Calculated properties

1. Mn3Fe3Co2Pd2 (space group #99): BEEF-vdW net magnetic moment μ 2.2 μB/atom
2. MnFeSn (space group #62): HSE06 hybrid DFT net magnetic moment μ 2.3 μB/atom